Simulation summary

Compound & Symmetry & Case & Method & Remark & Result \\
\hline
orthorhombic Au$_2$La & Imma, #74 & neutral interstitial H, 24-atom cell, La-rich & PBE+D3(BJ) & doubtful: it includes the strain energy of another functional's geometry & formation energy E$_f$ 0.1 eV \\
monoclinic Ga$_2$Al$_3$AsSb$_4$ & Cm, #8 & - & DFT (r2SCAN) & - & average electron effective mass 0.18 m_e \\
cubic CdAgLi$_2$ & F$\bar{4}$3m, #216 & - & DFT (PBEsol) & - & ΔH$_f$ -0.2 eV per atom \\
TiTaSi4 & Amm2 & (010) surface, 5.3 Å film & AM05 & - & WF 4.4 eV \\
WMo3Se8 & P-6m2 & neutral Mo vacancy (site 2 of 2), 36-atom cell, from the pure elements & PET-OMat-S+D3(BJ) (machine-learned potential) & - & formation energy E$_f$ 4.8 eV \\
ThPt2Si2 & P4/nmm & (100) surface, 8.5 Å film & DFT (PBEsol) & - & average DOS within approximately ±0.2 eV of the Fermi level 0.609 states/eV per atom \\
tetragonal InB$_2$P$_2$As & I$\bar{4}$m2, #119 & Te-for-P substitution, 1 in 10 & DFT (PBEsol) & - & length of lattice vector a 3.534 angstrom; c lattice constant 15.95 angstrom; average nearest-neighbor distance at the 2-coordinate dopant site 2.403 angstrom; volume change per atom 2.879 % \\
orthorhombic ZrHf$_2$Y & Pmm2, #25 & - & DFT (PBE) & - & average DOS within approximately ±0.4 eV of the Fermi level 0.993 states/eV per atom \\
tetragonal NiPtGeSi (110) surface & P4mm, #99 & 7.0 Å film & DFT-LDA & - & WF 4.9 eV \\
trigonal Mo$_2$S$_2$SeTe & P3m1, #156 & neutral vacant Te site, 24-atom cell, from the pure elements & PBE+D3(BJ) & - & formation energy E$_f$ 2.0 eV \\
orthorhombic TiZrSi$_2$ (100) surface & Pmn2$_1$, #31 & 3.7 Å film & DFT (PBE) & - & E$_{surf}$ 1.9 J/m^2 \\
Mg2CdZnO4 & P4mm & (110) surface, 6.6 Å film & DFT (PBEsol) & - & E$_{vac}$ − E$_{CBM}$ 3.6 eV \\